DFT results

| Crystal | Case | Functional | Remark | net per-cycle Nb growth at 400 °C [atoms/nm²] | net per-cycle Si growth at 400 °C [atoms/nm²] |
|---|---|---|---|---|---|
| thermal ALD cycle NbF₅ → purge → SiH₄ → purge for NbSi₂ on the Si-terminated (101̄2) surface of NbSi₂ | doses: 10 Pa for 2 s then 100 Pa for 10 s, with 5 s purges | a mean-field microkinetic model on optB88-vdW//rev-vdW-DF2 (worse than guessing on published processes) | this model missed its lab check; saturation is unsure, as dense layers rebuild the surface; self-limited growth; the amount may depend on the film's assumed reach | 13 | 26 |